At the DFT (PBE) level, titanium niobium boride (Ti3NbB4) [Pm] shows a density of states within about 0.2 eV of the Fermi energy of 0.468 states/eV per atom.